Cu2RhGe (No. 69) by r²SCAN → unscreened intraband plasma energy 4.85 eV, minimum Drude plasma frequency over polarization directions 3.65 eV, lowest bulk plasmon energy 17.44 eV, solar absorptance of an opaque sample 42 %, T_vis of a 10 nm film 25 %, hyperbolic spectral bandwidth Δ(ħω) 0.00 eV
LaFeGeN (No. 129) by r²SCAN → real dielectric function ε1(633 nm) 9.1, ε″(633 nm) 11
Nb8Pd (I4/mmm) by r²SCAN → Im ε_inter at ħω = 3 eV 17, Im ε_inter at ħω = 5 eV 15
LaCuZnFeO6 (No. 7) by r2SCAN+U → mean Bader atomic volume of lanthanum 17.0 Å3, mean Bader atomic volume of copper 8.6 Å3, mean Bader atomic volume of zinc 9.8 Å3, mean Bader atomic volume of iron 6.9 Å3, mean Bader atomic volume of oxygen 11.5 Å3